Simulation summary

Cd31ReTe24Se8 in Cmm2 was studied in r²SCAN+rVV10, where its ΔEf equals -0.49 eV per atom.
Within DFT-r2SCAN, hexagonal Zr7Ni4Pd21 in P63/mmc, No. 194 is found to have a net magnetization of 0.00 μ_B/atom.
The (310) face of cubic RhBe in Pm-3m, No. 221 was studied in DFT-r2SCAN, where its work function Φ equals 4.45 eV.
Within DFT-r2SCAN, Hf2MnIr in Fm-3m is found to have a ΔEf of -0.61 eV per atom.
Within DFT-r2SCAN, cubic Ni3SnN in Pm-3m, No. 221 is found to have a volume of 11.6 A^3/atom.
The (11-23) face of hexagonal NiAg4Sn4 in P-6m2, No. 187 (no spin) was studied in DFT-r2SCAN, where its γ_surf equals 0.77 J m-2.
Within r²SCAN+rVV10, trigonal MoHg6P13Te in P-3, No. 147 is found to have a net magnetization of 0.00 μ_B/atom.
Within DFT-r2SCAN, trigonal Ti9GeS16 in P-3m1, No. 164 is found to have a weighted surface energy γ̄ (Wulff shape) of 0.18 J m-2, a surface area fraction of the dominant form on the equilibrium crystal shape of 70 %, an equilibrium crystal shape (ECS) flatness of 5.78, an elongation ratio of the Wulff shape of 1, a sphericity of the Wulff shape of 0.58 and a formation energy ΔEf for a 5 nm crystallite of -1.426 eV per atom.
Within r²SCAN+rVV10, orthorhombic GeSeS in I212121, No. 24 is found to have a ρ_calc of 4.03 g/cc, a decomposition energy (negative if stable) of 4 meV per atom and an atomisation energy per atom of 3.63 eV per atom. Experimentally, GeSeS (β) has a density of 3.6 g/cm³ (phase obtained by shock compression).
The (10-14) face of rhombohedral CoPdPt2 in R-3m, No. 166 was studied in DFT-r2SCAN, where its work function Φ equals 5.29 eV.
Within DFT-r2SCAN, the (010) face of monoclinic Li7Ta11N16 in P2/m, No. 10 (slab: large) is found to have a hydrogen adsorption energy calculated with the r²SCAN functional of -1.39 eV.
hexagonal Fe4GeAs in P-62m, No. 189 was studied in DFT-r2SCAN, where its computed energy band gap equals 0.00 eV.
Within DFT-PBEsol, cubic Cu4Al4PSe6Br in F-43m, No. 216 is found to have a modulus of rigidity (G) of 29 GPa and a Young's modulus of elasticity of 77 GPa.
triclinic Cu2InAlSeS3 in P1, No. 1 was studied in DFT-r2SCAN, where its ρ_calc equals 4.50 g/cc, its decomposition energy (negative if stable) equals 26 meV per atom and its atomisation energy per atom equals 3.90 eV per atom.
Within DFT-r2SCAN, orthorhombic GeB2O4 in Pna21, No. 33 is found to have a computed energy band gap of 4.05 eV.
Within DFT-r2SCAN, Mg16Hf15CoB64 in P6/mmm (remark: the magnetic order is undecided) is found to have a net magnetization of 0.03 μ_B/atom.
Within the study of a defect (r²SCAN, against HSE06's band edges), P replacing S in monoclinic CuGaTeS in Cc, No. 9 is found to have a formation energy of the dopant with the Fermi level at midgap of 0.12 eV.
double perovskite Ca2LuSbO6 was studied in DFT-r2SCAN, where its ΔEf equals -2.95 eV per atom.
Within r²SCAN+rVV10, tetragonal SrPbTe2 in I41/amd, No. 141 is found to have a ΔEf of -1.25 eV per atom.
Within DFT-r2SCAN, Fe3CoRh4 in Im-3m is found to have a modulus of rigidity (G) of 96 GPa and a Young's modulus of elasticity of 251 GPa.
Within DFT-r2SCAN, orthorhombic CaLaGaO4 in Pnma, No. 62 is found to have a net magnetization of 0.00 μ_B/atom.
omeiite (OsAs2) was studied in DFT-r2SCAN, where its ΔEf equals -0.28 eV per atom.
Within HSEsol, tetragonal K2NaSiH3S2 in I4cm, No. 108 is found to have a volume of 20.0 A^3/atom.
The (101) face of tetragonal NiGe2 (nickel digermanide) in P4/mbm, No. 127 (no spin) was studied in DFT-r2SCAN, where its work function Φ equals 4.68 eV.
The (11-20) surface of Cd12Zn4OTe15 in R3m was studied in DFT-r2SCAN, where its γ_surf equals 0.46 J m-2.
Within r²SCAN+rVV10, a Cu interstitial in tetragonal Li2HgSnTe4 in I-42m, No. 121 (remark: with one Li atom pushed out of its site, may include the filling of a band) is found to have a binding energy of an extra copper atom to the host lattice of -0.57 eV.
Within DFT-r2SCAN, the (110) face of ε-dititanium nitride in P42/mnm, No. 136 (slab: large) is found to have a hydrogen adsorption energy calculated with the r²SCAN functional of -1.30 eV, a r2SCAN Ead(CH3) of -0.95 eV and a ΔE(H*) − ΔE(CH3*) computed with r2SCAN of -0.35 eV.
hexagonal KYAu4 in P6/mmm, No. 191 was studied in DFT-r2SCAN, where its ΔEf equals -0.58 eV per atom.
trigonal KLiTa2W16Se6S30 in P-3m1, No. 164 was studied in r²SCAN+rVV10, where its volume equals 20.5 A^3/atom.
cubic Dy3Rh4Ge13 in Pm-3n, No. 223 was studied in DFT-r2SCAN, where its volume equals 17.9 A^3/atom.
monoclinic Ag2Au7Al3O6 in C2/m, No. 12 was studied in DFT-r2SCAN, where its ΔEf equals -1.39 eV per atom.
Within r²SCAN+rVV10, the (11-23) face of rhombohedral LaMg3Sb3 in R-3, No. 148 is found to have an ionization potential of 4.28 eV.